CaMg3 (space group Pm-3m, No. 221), constrained to the Mg3Y lattice
functional: HSE06
remark: doubtful
mean carrier speed at the Fermi energy: 8.272 10⁵ m/s

InKO2 (space group P-3m1, No. 164)
functional: LDA
average volume per atom: 14.1 A^3/atom

AuScF6 (space group R-3, No. 148)
functional: HSE06
calculated Eg: 0.00 eV

InAgAt4 (space group I-4, No. 82), biaxial ε∥ = -0.8%, (001) plane
functional: r2SCAN+D4
calculated minimum vertical band gap: 1.644 eV

La2SrS2F4 (space group I4/mmm, No. 139)
functional: SevenNet-0+D3(BJ) (machine-learned potential)
average volume per atom: 17.9 A^3/atom

Ti2Nb2GeSi (space group P4mm, No. 99)
functional: r2SCAN
remark: without LO-TO splitting
highest phonon wavenumber at q = 0 (without LO–TO splitting): 404 cm-1

ZnCdCaS3 (space group Cm, No. 8)
functional: r2SCAN
conduction-band effective mass: 0.26 m_0

ScPtAu (space group I4mm)
functional: PET-OMat-S (machine-learned potential)
VRH shear modulus G: 36.61 GPa
E_Hill: 100.1 GPa
C11: 147.0 GPa
C12: 127.2 GPa
C13: 98.79 GPa
C33: 191.7 GPa

Cu3Ru2 (space group I4/mmm, No. 139)
functional: LDA
density of states N(E) averaged over approximately EF ± 0.2 eV: 1.084 states/eV per atom

IrRu2W (space group P4/mmm, No. 123)
functional: PBEsol+DMFT
largest lasting magnetic moment of any d shell in the paramagnetic regime: 0.100 μB
maximum equal-time d-shell moment: 1.540 μB
QP mass enhancement: 1.122

Mo2NbTa (space group Pm, No. 6)
functional: PBEsol
Poisson's ratio (Hill): 0.340
longitudinal wave velocity of the polycrystalline aggregate: 5.434 km s⁻¹
isotropic aggregate VS: 2.676 km s⁻¹
Debye characteristic temperature from elastic data: 352.6 K

WZr3 (space group Immm, No. 71)
functional: HSE06
calculated Eg: 0.00 eV

Al4NP2Sb (space group P3m1, No. 156)
functional: PBEsol
average volume per atom: 19.6 A^3/atom

2H-CuYO2 (space group P63/mmc, No. 194), sheared by +2.4% between the [11-20] and [1-100] axes
functional: PBEsol
strain energy: 1.623 meV per atom
shear stress σs: 1.440 GPa

Ni8Ru (space group I4/mmm, No. 139)
functional: PBEsol
remark: without LO-TO splitting
highest phonon wavenumber at q = 0 (without LO–TO splitting): 281 cm-1

AuRb2As (space group Cmcm, No. 63)
functional: AM05
average volume per atom: 33.0 A^3/atom